{"compound": "CaSb2SnO6", "space_group": "R3", "method": "PBEsol", "theoretical lowest direct bandgap [eV]": 3.126}
{"compound": "Mo2PtCu", "space_group": "Pmm2", "method": "EAM (force field)", "K0 [GPa]": 128}
{"compound": "Ta2VC3", "space_group": "P4/nmm", "method": "HSE06", "E_f [eV/atom]": -0.63}
{"compound": "MnOsAl", "space_group": "P4/nmm", "system": "-2% uniaxial strain along [100]", "method": "PET-OMat-S (machine-learned potential)", "volume per atom [Å³ per atom]": 12.8}
{"compound": "In3GaAlAs5", "space_group": "Cm", "method": "LDA", "volume per atom [Å³ per atom]": 25.3}
{"compound": "Zr4Mo", "space_group": "C2/m", "method": "PBEsol", "remark": "without LO-TO splitting", "ω_max(Γ) [1/cm]": 192}
{"compound": "TiNbMoP3", "space_group": "R3", "method": "r²SCAN", "remark": "without LO-TO splitting", "ω_max(Γ) [1/cm]": 390}
{"compound": "MgZn2STeSe", "space_group": "C2", "method": "r²SCAN", "volume per atom [Å³ per atom]": 24.6}
{"compound": "In5Ga2Sb3As4", "space_group": "R3m", "method": "PBEsol", "lowest zone-centre optic mode frequency (negative when imaginary) [1/cm]": 21.64}
{"compound": "Be5Zr", "space_group": "P6/mmm", "method": "WC+SOC", "theoretical Eg [eV]": 0.00}
{"compound": "CuRhS2", "space_group": "R-3m", "method": "PBEsol", "lowest zone-centre optic mode frequency (negative when imaginary) [1/cm]": 93.35}
{"compound": "Li2LaAlO4", "space_group": "I-42m", "method": "PET-OMAD-S (machine-learned potential)", "remark": "without LO-TO splitting", "ω_max(Γ) [1/cm]": 672}